First-principles data

According to DFT-PBEsol, Va(C)[0] in Ti3CN2 [P-3m1] (simulation box of 48 atoms) has an average outward movement of the atoms coordinating the defect site of 0.072 Å and a maximum host-atom displacement Δr_max of 0.075 Å.
According to DFT-PBEsol, Va(Si)[0] (site 8 of 8) in GeSi8C3 [P3m1] (simulation box of 36 atoms) has an average outward movement of the atoms coordinating the defect site of -0.428 Å and a maximum host-atom displacement Δr_max of 0.486 Å.
According to DFT-PBEsol, Va(Ni)[0] in niccolite (NiAs) (simulation box of 32 atoms) has an average outward movement of the atoms coordinating the defect site of -0.047 Å and a maximum host-atom displacement Δr_max of 0.119 Å.
According to DFT (LDA), Va(Si)[0] (next to 2 Ni, 4 Pt and 4 Si) in PtNiSi2 [P4mm] (simulation box of 32 atoms) has an average outward movement of the atoms coordinating the defect site of -0.050 Å and a maximum host-atom displacement Δr_max of 0.199 Å.
At the DFT-PBE level, a neutral Se vacancy in Pb2SSe [R-3m] (28-atom cell) shows an average outward movement of the atoms coordinating the defect site of -0.031 Å and a maximum host-atom displacement Δr_max of 0.115 Å.
At the DFT-PBE level, Va(O)[0] (site 2 of 3) in β-Y2Si2O7 (simulation box of 33 atoms) shows an average outward movement of the atoms coordinating the defect site of -0.297 Å and a maximum host-atom displacement Δr_max of 0.298 Å.
At the DFT-r2SCAN level, a neutral Au-on-Th antisite in ThAu2Al2 [P4/nmm] (30-atom cell) shows an average outward movement of the atoms coordinating the defect site of 0.015 Å and a maximum host-atom displacement Δr_max of 0.122 Å.
According to DFT-PBE, Va(N)[0] (next to 3 V and 3 Zr) in ZrTiVN3 [P3m1] (simulation box of 24 atoms) has an average outward movement of the atoms coordinating the defect site of 0.058 Å and a maximum host-atom displacement Δr_max of 0.108 Å.
At the DFT-r2SCAN level, Va(Si)[0] (site 2 of 8) in TiPt7Si8 [Pm] (simulation box of 32 atoms) shows an average outward movement of the atoms coordinating the defect site of 0.008 Å and a maximum host-atom displacement Δr_max of 0.144 Å.
At the DFT-PBEsol level, Va(Cd)[0] in HCdOCl [P6_3mc] (simulation box of 32 atoms) shows an average outward movement of the atoms coordinating the defect site of 0.299 Å and a maximum host-atom displacement Δr_max of 0.429 Å.
At the DFT-r2SCAN level, Va(N)[0] (next to 5 Nb and 1 Ta) in HfTaNb4N6 [Pm] (simulation box of 24 atoms) shows an average outward movement of the atoms coordinating the defect site of 0.005 Å and a maximum host-atom displacement Δr_max of 0.046 Å.
According to DFT-PBEsol, Si(C)[0] (next to 3 Si and 1 W) in WSiC2 [P3m1] (simulation box of 32 atoms) has an average outward movement of the atoms coordinating the defect site of 0.305 Å and a maximum host-atom displacement Δr_max of 0.691 Å.
At the DFT-PBEsol level, Ru(Cu)[0] (next to 8 Al, 3 Cu and 3 Ru) in RuCuAl2 [Cmmm] (simulation box of 32 atoms) shows an average outward movement of the atoms coordinating the defect site of -0.021 Å and a maximum host-atom displacement Δr_max of 0.064 Å.
According to DFT-PBEsol, a neutral Cs vacancy in CsBC7 [Amm2] (36-atom cell) has an average outward movement of the atoms coordinating the defect site of -0.033 Å and a maximum host-atom displacement Δr_max of 0.162 Å.
At the DFT-PBEsol level, Va(Br)[0] in KAgBr2 [P-3m1] (simulation box of 36 atoms) shows an average outward movement of the atoms coordinating the defect site of 0.054 Å and a maximum host-atom displacement Δr_max of 0.101 Å.
At the DFT-PBEsol level, Va(As)[0] in LiAuAsCl [Pmmn] (simulation box of 32 atoms) shows an average outward movement of the atoms coordinating the defect site of -0.030 Å and a maximum host-atom displacement Δr_max of 0.472 Å.